Computed values

Formula & Symmetry & Theory & Minimum Rh–neighbor distance d_min [Å] \\
\hline
TaRh & P2₁/m & DFT-PBEsol & 2.613 \\